* low-density amorphous structure of InGaZnO4 at 4.75 grams per cubic centimetre, O atom (neighbours Zn at 2.03 Å (which has 5 O), In at 2.04 Å (4 O), In at 2.13 Å (5 O); 2.52 Å from the defect) at an O vacancy (charge +2; the missing O was bonded to 3 In; nearest metals In at 2.2 Å, In at 2.3 Å, In at 2.6 Å, Ga at 3.3 Å and Zn at 3.7 Å), 1 eV broadening, energy scale calibrated to ZnO's measured peak: r2SCAN with a full core hole (remark: such values missed their lab check; a learned potential made the glass; includes a lasting rearrangement of the glass) O K-edge XANES onset energy at σ = 0.25 Mb 530.12 eV, intensity-weighted mean energy of the O K-edge absorption (528–548 eV) 538.15 eV, O K-edge XAS peak position (1st of 6 peaks) 530.5 eV, position of the 2nd of 6 oxygen K-edge absorption peaks 532.2 eV, O K-edge XAS peak energy E_peak (3rd of 6) 533.8 eV, energy of the 4th of 6 peaks in the oxygen K-edge X-ray absorption spectrum 536.3 eV
* amorphous In-Ga-Zn oxide (In:Ga:Zn = 2:3:1), O atom (of those within 4 Å) whose 1s level changes most at an O vacancy (charge +2): r2SCAN with a full core hole (remark: such values missed their lab check; a learned potential made the glass; some sites include a lasting rearrangement of the glass) mean O K-edge absorption onset over 36 sites (cross-section threshold 0.25 Mb, 1 eV broadening, calibrated to the measured ZnO peak) 532.01 eV, lowest O K-edge XAS onset energy among 36 sites (at a cross section of 0.25 Mb, broadened by 1 eV, aligned to the experimental ZnO peak) 530.45 eV, onset energy E_onset of the O K absorption edge at 0.25 Mb (largest of 36 site values, 1 eV broadening, calibrated against the measured ZnO peak) 532.92 eV, O K-edge onset std. dev. (1σ, 36 sites) 0.53 eV, mean O K-edge onset energy of the 8 sites coordinated by 2 In and 1 Ga (at a cross section of 0.25 Mb, 1 eV broadening, aligned to the experimental ZnO peak) 531.65 eV, mean O K-edge absorption onset over the 5 sites bonded to 2 In, 1 Ga and 1 Zn (cross-section threshold 0.25 Mb, 1 eV broadening, calibrated to the measured ZnO peak) 531.86 eV
* gallium zinc oxide (amorphous, 1 Ga per 1 Zn), O atom (neighbours Ga at 1.85 Å (which has 4 O), Ga at 1.87 Å (4 O), Zn at 2.00 Å (3 O), Zn at 2.43 Å (4 O); 3.48 Å from the defect) at an O vacancy (charge 0; the missing O was bonded to 2 Ga and 1 Zn; nearest metals Ga at 1.4 Å, Zn at 1.8 Å, Ga at 2.1 Å, Ga at 3.3 Å and Zn at 3.3 Å), 1 eV broadening, energy scale calibrated to ZnO's measured peak: r2SCAN with half a core hole (remark: such values missed their lab check; a learned potential made the glass) O K-edge XANES onset energy at σ = 0.25 Mb 532.47 eV, intensity-weighted mean energy of the O K-edge absorption (528–548 eV) 539.21 eV, O K-edge NEXAFS peak energy (sole peak) 537.8 eV
* amorphous Ga2O3, O atom (neighbours Ga at 1.91 Å (which has 4 O), Ga at 1.93 Å (5 O), Ga at 2.24 Å (5 O), Ga at 2.27 Å (5 O); 1.55 Å from the defect) at an O vacancy (charge +2; the missing O was bonded to 3 Ga; nearest metals Ga at 1.7 Å, Ga at 2.0 Å, Ga at 2.8 Å, Ga at 3.3 Å and Ga at 3.3 Å), 1 eV broadening, energy scale calibrated to ZnO's measured peak: r2SCAN with half a core hole (remark: such values missed their lab check; a learned potential made the glass; includes a lasting rearrangement of the glass) O K-edge XANES onset energy at σ = 0.25 Mb 532.33 eV, intensity-weighted mean energy of the O K-edge absorption (528–548 eV) 538.90 eV, O K-edge XAS peak position (1st of 2 peaks) 533.6 eV, position of the 2nd of 2 oxygen K-edge absorption peaks 540.3 eV
* indium zinc oxide (amorphous, 2 In per 1 Zn), O atom (neighbours In at 2.11 Å (which has 5 O), In at 2.14 Å (5 O), In at 2.16 Å (6 O), Zn at 2.39 Å (5 O)), defect-free, quenched sample 7, 1 eV broadening, energy scale calibrated to ZnO's measured peak: r2SCAN with half a core hole (remark: such values missed their lab check; a learned potential made the glass) O K-edge XANES onset energy at σ = 0.25 Mb 531.17 eV, intensity-weighted mean energy of the O K-edge absorption (528–548 eV) 538.49 eV, O K-edge XAS peak position (1st of 3 peaks) 533.2 eV, position of the 2nd of 3 oxygen K-edge absorption peaks 537.2 eV, O K-edge XAS peak energy E_peak (3rd of 3) 540.3 eV
* amorphous In-Ga-Zn oxide (In:Ga:Zn = 4:2:3), O atom (neighbours Ga at 1.87 Å (which has 4 O), In at 2.13 Å (6 O), In at 2.16 Å (5 O)), defect-free, quenched sample 6, 1 eV broadening, energy scale calibrated to ZnO's measured peak: LAK with a full core hole on r2SCAN geometries (remark: such values missed their lab check; a learned potential made the glass) O K-edge XANES onset energy at σ = 0.25 Mb 531.65 eV, intensity-weighted mean energy of the O K-edge absorption (528–548 eV) 538.61 eV, O K-edge XAS peak position (1st of 5 peaks) 533.5 eV, position of the 2nd of 5 oxygen K-edge absorption peaks 536.3 eV, O K-edge XAS peak energy E_peak (3rd of 5) 538.6 eV, energy of the 4th of 5 peaks in the oxygen K-edge X-ray absorption spectrum 543.6 eV
* amorphous In-Ga oxide (In:Ga = 3:1), O atom (neighbours In at 2.06 Å (which has 5 O), In at 2.14 Å (5 O), In at 2.36 Å (6 O), In at 2.42 Å (6 O); 3.62 Å from the defect) at an O vacancy (charge +2; the missing O was bonded to 4 In; nearest metals In at 2.1 Å, In at 2.2 Å, In at 2.4 Å, In at 2.6 Å and In at 3.5 Å), 1 eV broadening, energy scale calibrated to ZnO's measured peak: LAK with a full core hole on r2SCAN geometries (remark: such values missed their lab check; a learned potential made the glass; the structure isn't a minimum in HSE06) O K-edge XANES onset energy at σ = 0.25 Mb 531.36 eV, intensity-weighted mean energy of the O K-edge absorption (528–548 eV) 538.10 eV, O K-edge XAS peak position (1st of 4 peaks) 533.1 eV, position of the 2nd of 4 oxygen K-edge absorption peaks 536.1 eV, O K-edge XAS peak energy E_peak (3rd of 4) 538.8 eV, energy of the 4th of 4 peaks in the oxygen K-edge X-ray absorption spectrum 545.6 eV
* In-Ga-Zn oxide (amorphous, 2:1:2 metal atomic ratio), O atom (of a hydroxyl; neighbours Zn at 2.07 Å (which has 4 O), In at 2.27 Å (6 O), In at 2.37 Å (6 O); H at 0.970 Å; 0.97 Å from the defect) at interstitial H (charge +1; as a hydroxyl; nearest metals Zn at 2.4 Å, In at 2.7 Å, In at 2.7 Å, In at 2.8 Å and Zn at 2.9 Å), 1 eV broadening, energy scale calibrated to ZnO's measured peak: LAK with a full core hole on r2SCAN geometries (remark: such values missed their lab check; a learned potential made the glass) O K-edge XANES onset energy at σ = 0.25 Mb 533.54 eV, intensity-weighted mean energy of the O K-edge absorption (528–548 eV) 538.77 eV, O K-edge XAS peak position (1st of 2 peaks) 535.2 eV, position of the 2nd of 2 oxygen K-edge absorption peaks 539.6 eV
* amorphous In-Ga-Zn oxide (In:Ga:Zn = 10:1:1), O atom (neighbours In at 2.15 Å (which has 5 O), In at 2.17 Å (6 O), In at 2.20 Å (6 O), In at 2.24 Å (6 O)), defect-free, quenched sample 7, 1 eV broadening, energy scale calibrated to ZnO's measured peak: r2SCAN with a full core hole (remark: such values missed their lab check; a learned potential made the glass) O K-edge XANES onset energy at σ = 0.25 Mb 531.50 eV, intensity-weighted mean energy of the O K-edge absorption (528–548 eV) 538.30 eV, O K-edge XAS peak position (1st of 3 peaks) 533.3 eV, position of the 2nd of 3 oxygen K-edge absorption peaks 535.9 eV, O K-edge XAS peak energy E_peak (3rd of 3) 538.2 eV
* In-Ga-Zn oxide (amorphous, 4:1:1 metal atomic ratio), random O atom, defect-free: r2SCAN with half a core hole (remark: such values missed their lab check; a learned potential made the glass) mean O K-edge onset energy of the 3 sites coordinated by 2 In and 2 Zn (at a cross section of 0.25 Mb, 1 eV broadening, aligned to the experimental ZnO peak) 531.96 eV, mean O K-edge absorption onset over the 6 sites bonded to 3 In (cross-section threshold 0.25 Mb, 1 eV broadening, calibrated to the measured ZnO peak) 531.04 eV, mean O K-edge onset energy of the 4 sites coordinated by 3 In and 1 Ga (at a cross section of 0.25 Mb, 1 eV broadening, aligned to the experimental ZnO peak) 531.95 eV, mean O K-edge onset energy of the 12 sites coordinated by 3 In and 1 Zn (at a cross section of 0.25 Mb, 1 eV broadening, aligned to the experimental ZnO peak) 531.55 eV, mean O K-edge absorption onset over the 8 sites bonded to 4 In (cross-section threshold 0.25 Mb, 1 eV broadening, calibrated to the measured ZnO peak) 531.32 eV, mean O K-edge absorption onset over the 3 sites bonded to 1 In, 1 Ga and 1 Zn (cross-section threshold 0.25 Mb, 1 eV broadening, calibrated to the measured ZnO peak) 532.17 eV
* amorphous In-Ga oxide (In:Ga = 1:1), O atom (neighbours In at 2.03 Å (which has 5 O), In at 2.09 Å (6 O), In at 2.12 Å (5 O)), defect-free, quenched sample 5, 1 eV broadening, energy scale calibrated to ZnO's measured peak: r2SCAN with half a core hole (remark: such values missed their lab check; a learned potential made the glass) O K-edge XANES onset energy at σ = 0.25 Mb 531.37 eV, intensity-weighted mean energy of the O K-edge absorption (528–548 eV) 538.67 eV, O K-edge XAS peak position (1st of 4 peaks) 532.9 eV, position of the 2nd of 4 oxygen K-edge absorption peaks 538.2 eV, O K-edge XAS peak energy E_peak (3rd of 4) 540.7 eV, energy of the 4th of 4 peaks in the oxygen K-edge X-ray absorption spectrum 546.3 eV
* In-Ga-Zn oxide (amorphous, 2:1:1 metal atomic ratio), O atom (neighbours Ga at 1.82 Å (which has 5 O), In at 2.15 Å (6 O), In at 2.30 Å (6 O), In at 2.53 Å (6 O)), defect-free, quenched sample 8, 1 eV broadening, energy scale calibrated to ZnO's measured peak: LAK with a full core hole on r2SCAN geometries (remark: such values missed their lab check; a learned potential made the glass) O K-edge XANES onset energy at σ = 0.25 Mb 531.88 eV, intensity-weighted mean energy of the O K-edge absorption (528–548 eV) 538.55 eV, O K-edge XAS peak position (1st of 3 peaks) 533.5 eV, position of the 2nd of 3 oxygen K-edge absorption peaks 538.5 eV, O K-edge XAS peak energy E_peak (3rd of 3) 545.6 eV
* amorphous In-Ga-Zn oxide (In:Ga:Zn = 1:2:1), O atom (neighbours Ga at 1.84 Å (which has 4 O), Zn at 2.00 Å (4 O), In at 2.07 Å (6 O)), defect-free, quenched sample 6, 1 eV broadening, energy scale calibrated to ZnO's measured peak: r2SCAN with a full core hole (remark: such values missed their lab check; a learned potential made the glass) O K-edge XANES onset energy at σ = 0.25 Mb 531.86 eV, intensity-weighted mean energy of the O K-edge absorption (528–548 eV) 538.56 eV, O K-edge XAS peak position (1st of 3 peaks) 534.0 eV, position of the 2nd of 3 oxygen K-edge absorption peaks 540.3 eV, O K-edge XAS peak energy E_peak (3rd of 3) 546.2 eV
* indium gallium oxide (amorphous, 2 In per 1 Ga), O atom (of a hydroxyl; neighbours In at 2.13 Å (which has 6 O), In at 2.16 Å (6 O); H at 0.985 Å; 0.98 Å from the defect) at interstitial H (charge +1; as a hydroxyl; nearest metals In at 2.5 Å, In at 2.6 Å, In at 2.7 Å, In at 2.7 Å and Ga at 3.2 Å), 1 eV broadening, energy scale calibrated to ZnO's measured peak: LAK with a full core hole on r2SCAN geometries (remark: such values missed their lab check; a learned potential made the glass) O K-edge XANES onset energy at σ = 0.25 Mb 533.16 eV, intensity-weighted mean energy of the O K-edge absorption (528–548 eV) 539.33 eV, O K-edge NEXAFS peak energy (sole peak) 537.2 eV
* indium zinc oxide (amorphous, 1 In per 5 Zn), O atom (neighbours Zn at 1.90 Å (which has 3 O), Zn at 1.98 Å (4 O), Zn at 2.02 Å (4 O), In at 2.44 Å (6 O); 2.45 Å from the defect) at an O vacancy (charge +2; the missing O was bonded to 4 Zn; nearest metals Zn at 2.0 Å, Zn at 2.1 Å, Zn at 2.3 Å, Zn at 2.5 Å and Zn at 3.3 Å), 1 eV broadening, energy scale calibrated to ZnO's measured peak: LAK with a full core hole on r2SCAN geometries (remark: such values missed their lab check; a learned potential made the glass; includes a lasting rearrangement of the glass) O K-edge XANES onset energy at σ = 0.25 Mb 531.21 eV, intensity-weighted mean energy of the O K-edge absorption (528–548 eV) 538.23 eV, O K-edge XAS peak position (1st of 3 peaks) 534.0 eV, position of the 2nd of 3 oxygen K-edge absorption peaks 537.5 eV, O K-edge XAS peak energy E_peak (3rd of 3) 543.0 eV
* amorphous In-Ga-Zn oxide (In:Ga:Zn = 2:1:3), O atom (neighbours Zn at 1.90 Å (which has 4 O), Ga at 1.92 Å (4 O), Zn at 1.96 Å (4 O), In at 2.27 Å (6 O); 2.8 Å from the defect) at an O vacancy (charge +2; the missing O was bonded to 2 In and 1 Zn; nearest metals Zn at 2.4 Å, Zn at 2.6 Å, In at 2.7 Å, In at 3.0 Å and In at 3.1 Å), 1 eV broadening, energy scale calibrated to ZnO's measured peak: LAK with a full core hole on r2SCAN geometries (remark: such values missed their lab check; a learned potential made the glass) O K-edge XANES onset energy at σ = 0.25 Mb 532.09 eV, intensity-weighted mean energy of the O K-edge absorption (528–548 eV) 538.67 eV, O K-edge XAS peak position (1st of 3 peaks) 535.0 eV, position of the 2nd of 3 oxygen K-edge absorption peaks 537.3 eV, O K-edge XAS peak energy E_peak (3rd of 3) 545.7 eV